First-principles data

compound & case & theory & remark & reaction energy before product desorption, relative to the separated reactants [eV] \\
\hline
wz-CoO(0001) with 5.7 bridging OH nm⁻², as a model of the native oxide on cobalt & reaction MoO2Cl2 → MoO2Cl2* (between the inhibitors) at a full inhibitor layer of 3-hexyne (bound by hexyne + H* → C6H11*; 2.8 per nm²), less one molecule per cell,, supercell area of 1.40 nm² & optB88-vdW//r²SCAN+rVV10 & not checked against measurements; a surface atom is drawn up, over an unknown barrier; the reference layer relaxed to a lower form; this method nearly closes the oxide's gap & -2.08 \\
a-SiO$_{2}$ with a surface OH coverage of 4.1 per nm² & reaction Ru(tmm)(CO)3 → Ru(tmm)(CO)2* + CO (Ru(tmm)(CO)3 = tricarbonyl(trimethylenemethane)ruthenium) at a full inhibitor layer of phenylphosphonic acid (bound by PhPO3H2 + OH* → PC6H6O3* + H2O; 3.4 per nm²), less one molecule per cell,, supercell area of 1.45 nm² & rev-vdW-DF2//r²SCAN+rVV10 & not checked against measurements; one patch of a glass that a learned potential made; the slab has a lower form & 2.16 \\